PBEsol on r2SCAN geometries run on an extra Zn atom in amorphous LaAlO3, charge +1, Fermi level at mid-gap, mean over cells' lowest sites (remark: not checked against measurements; a learned potential made the glass) finished: solution energy relative to bulk Zn = 1.25 eV, formation energy with μ_Zn set to the energy of an isolated Zn atom = -0.33 eV